When the reaction 5/13 Al3Ta(s) + AlH(CH3)2(g) → 7/13 Al4C3(s) + 5/13 TaC(s) + 7/2 H2(g) is calculated with r2SCAN+rVV10//rev-vdW-DF2 (remark: this method missed its lab check, putting depositions too far uphill), the ZPE-uncorrected reaction energy (electronic energies only) is -0.48 eV, the reaction Gibbs energy at 200 °C with all gaseous species at partial pressures of 1 bar is -1.92 eV, the reaction Gibbs energy at 300 °C with all gaseous species at partial pressures of 1 bar is -2.11 eV and the reaction Gibbs energy at 400 °C with all gaseous species at partial pressures of 1 bar is -2.31 eV. When polar orthorhombic (Pca21) HfO2 with Fe on 6.25% of the cation sites and compensating vacancies on 1.56% of the O sites (stress-free, one quasi-random Hf30Fe2O63 cell, uniform polarization reversal with the polar and spacer layers swapping roles) is calculated with r2SCAN+rVV10 (remark: another path to the same state is lower), the V<sub>TS</sub> per cation is 35.02 Å^3 and the calculated E<sub>g</sub> (at the transition state) is 2.04 eV. We ran r2SCAN on HSE06 geometries on a Hf-site vacancy in hafnon (HfSiO<sub>4</sub>) (charge +2, spin 1, about C2 symmetry, nucleus: Hf with 8 O at 2.04 to 2.39 Å, 2.34 Å from the atom with the most spin, mean of 2 alike) (remark: the state is in doubt; the isotropic part lacks core polarization) and found that its Hf-177 isotropic HFCC is -6.26 MHz and its dipolar ¹⁷⁷Hf hyperfine coupling constant T (A∥ = a<sub>iso</sub> + 2T) is -0.29 MHz. We ran RPBE on Al on V's site paired with one V vacancy in Al3V (space group I4/mmm) (D022 structure) (remark: the same calculation in r2SCAN missed its lab check on diffusion in compounds; uses lower magnetic states in which it wasn't relaxed) and found that its E<sub>m</sub> in the basal plane is 3.51 eV, its E<sub>a</sub> for diffusion in the a–b plane, formation energy included, stoichiometric material at 300 °C is 6.43 eV, its migration barrier along c is 4.24 eV, its c-axis diffusion activation energy Q, E<sub>f</sub> + E<sub>m</sub>, stoichiometric composition at 300 °C is 7.17 eV and its diffusion barrier along [001] with the lowest metastable state along the pathway as the energy zero is 3.95 eV. We ran rev-vdW-DF2 on Mo((CH3)3CN)2(N(CH3)2)2 adsorbed on Mo(110) precovered with 9.1 O per nm² (1.75 nm² cell) (remark: the layer rearranges into a higher form than its reference, and a lower one may exist) and found that its shortest adsorbate-surface Mo-Mo bond length is 2.67 Å, its nearest-neighbour N_ads–Mo_surf distance is 1.98 Å, its nearest-neighbour C_ads–Mo_surf distance is 2.62 Å, its longest intra-adsorbate C-C bond length is 1.55 Å, its maximum Mo-N bond length within the adsorbate is 2.18 Å and its maximum C-N bond length within the adsorbate is 1.51 Å. When CH<sub>3</sub>N(CH<sub>3</sub>)CH<sub>2</sub>C(CH<sub>3</sub>)(O)O adsorbed on the Cu (111) facet is calculated with r2SCAN+rVV10//rev-vdW-DF2 (remark: the same calculation in rev-vdW-DF2 missed its lab check), the E<sub>f</sub> (vs. CH<sub>4</sub>(g), NH<sub>3</sub>(g), H<sub>2</sub>O(g), H<sub>2</sub>(g)) is 4.89 eV. When IrF* → Ir* + F* on O-precovered Ir(211) (11.0 O/nm²) (1.09 nm² cell) is calculated with harmonic transition-state theory on rev-vdW-DF2 (remark: this method missed its lab check on clean surfaces' barriers; the layer rearranges into a higher form than its reference, and a lower one may exist; the barrier may be too high, as the path starts above the reactants' lowest state; the search may have missed a lower arrangement of the layer), the decadic logarithm of the forward rate coefficient in s⁻¹ at 200 °C is 6.7, the decadic logarithm of the forward rate coefficient in s⁻¹ at 300 °C is 7.6 and the decadic logarithm of the forward rate coefficient in s⁻¹ at 400 °C is 8.3. When a neutral F atom interacting with a neutral K atom in vacuum (lowest electronic state found, spin-unrestricted) is calculated with scalar-relativistic r2SCAN, the number of excess majority-spin electrons at a distance of 1 Å is 0.00, the number of excess majority-spin electrons at a distance of 1.1 Å is 0.00, the number of excess majority-spin electrons at a distance of 1.2 Å is 0.00, the number of excess majority-spin electrons at a distance of 1.3 Å is 0.00, the number of excess majority-spin electrons at a distance of 1.4 Å is 0.00 and the number of excess majority-spin electrons at a distance of 1.5 Å is 0.00. When the gas-phase ion-pair formation e⁻ + HfMeCl3 → HfMeCl2⁺ + Cl⁻ + e⁻ is calculated with PBE0-D3(BJ)//ωB97X-D3(BJ) (remark: not checked against measurements), the E<sub>th</sub> (thermochemical, 0 K) is 9.06 eV. We ran scalar-relativistic r2SCAN on an isolated pair of neutral Ga and Mo atoms (lowest electronic state found, the interaction energy over the bare nuclei's repulsion) (remark: not checked against measurements) and found that its screening function at an interatomic distance of 0.3 Å is 0.132, its screening function at an interatomic distance of 0.35 Å is 0.104, its screening function at an interatomic distance of 0.4 Å is 0.0823, its screening function at an interatomic distance of 0.45 Å is 0.0662, its screening function at an interatomic distance of 0.5 Å is 0.0543 and its screening function at an interatomic distance of 0.6 Å is 0.0346. We ran HSE06-D3(BJ)//r2SCAN+rVV10 on the reaction Hf* + 4 Hacac(g) → Hf vacancy holding 4 H + Hf(acac)4(g) at a top Hf atom (originally bonded to 6 O) on pristine monoclinic HfO<sub>2</sub>(-111) (1.31 nm² cell) (remark: r2SCAN+rVV10 missed its lab check on which materials etch) and found that its overall reaction energy per removed atom is -2.04 eV. When the reaction Rh(EtCp)* + O* → Rh(cyclo[C(CHCH3)CHCHCHCH])* + OH* on Rh(211) is calculated with harmonic transition-state theory on r2SCAN+rVV10//rev-vdW-DF2 (remark: the same calculation in rev-vdW-DF2 missed its lab check on barriers; the slab's lower magnetic state isn't used), the 200 °C forward rate constant per site at unit coverages, log10(k/s⁻¹) is 1.2, the 300 °C forward rate constant per site at unit coverages, log10(k/s⁻¹) is 3.4, the 400 °C forward rate constant per site at unit coverages, log10(k/s⁻¹) is 4.9 and the 300 °C reverse rate constant per site at unit coverages, log10(k/s⁻¹) is -1.6.